DFT results

Compound	Space group	System	Functional	Result
monoclinic TaSn3S4Se4	P2/m, No. 10	neutral Se vacancy (V_Se) (next to 1 Sn and 2 Ta), 24-atom simulation cell	SOGGA	density of states within about 0.4 eV of the Fermi level 0.207 states/eV per atom
monoclinic Sc2InGa4AlAs8	Pm, No. 6	-	r2SCAN meta-GGA	formation energy -0.56 eV/atom
Ge2Si3C5	Imm2	-	DFT-LDA	density of states within about 0.4 eV of the Fermi level 0.128 states/eV per atom
monoclinic CaGaAlS4	C2/c, No. 15	-	r2SCAN+rVV10	computed widest gap near the Fermi level 2.030 eV; computed gap between filled and empty levels 2.030 eV